| Formula | Space group | System | Method | Distance from the Ar atom to its nearest neighbour, Se (charge 0) [Å] |
|---|---|---|---|---|
| orthorhombic antimony selenide | Pnma, #62 | Ar interstitial | r2SCAN+rVV10 | 3.04 |